(112̄0) WTeSe surface (space group P6₃mc) by r²SCAN+rVV10 => surface energy per unit area 1.08 J/m^2
(101̄1) VTaHf₃Si₃N surface (space group P3̄1m) by DFT (r2SCAN) => surface energy per unit area 2.43 J/m^2
(112) Al₁₁AuTi₄ surface (space group I4/mmm) by DFT (r2SCAN) => surface energy per unit area 1.68 J/m^2
(010) Pt₃NiCs₂Ge₄ surface (space group P1), spin polarization neglected by DFT (r2SCAN) => surface energy per unit area 0.36 J/m^2
(111) Rh₇Mg₄As₆ surface (space group Im3̄m) by DFT (r2SCAN) => surface energy per unit area 1.15 J/m^2
Sc2Ru3Ga (space group Cmmm), (010) surface by DFT (r2SCAN) => surface energy per unit area 1.90 J/m^2
CuPO3 (space group I-4), (110) surface by DFT (r2SCAN) => surface energy per unit area 0.32 J/m^2
(011̄8) Ni₂La₂Se surface (space group R3̄m) by DFT (r2SCAN) => surface energy per unit area 0.91 J/m^2
Tl4BrCl3 (space group Im-3m), (321) surface by r²SCAN+rVV10 => surface energy per unit area 0.30 J/m^2
(001) SnGa₃Ag₄Sc₈ surface (space group P4/mmm) by DFT (r2SCAN) => surface energy per unit area 1.59 J/m^2
(110) TiZrSc₃N₅ surface (space group I4mm) by DFT (PBEsol) => surface energy per unit area 1.40 J/m^2
(113) Zr₂Ge₃ surface (space group Pmmn) by DFT (r2SCAN) => surface energy per unit area 1.39 J/m^2
(11̄0) Al₇Sb₂Te₈ surface (space group P1) by r²SCAN+rVV10 (remark: may be polar) => surface energy per unit area 0.56 J/m^2
(001) Ag₂LiSbS₄ surface (space group I4̄) by r²SCAN+rVV10 => surface energy per unit area 0.45 J/m^2
(001) V₂Ca₃O₈ surface (space group I4₁22) by DFT (r2SCAN) (remark: perhaps lowered by a distortion) => surface energy per unit area 0.85 J/m^2
(121) Sn₂ZrN₄ surface (space group Imma) by r²SCAN+rVV10 => surface energy per unit area 1.79 J/m^2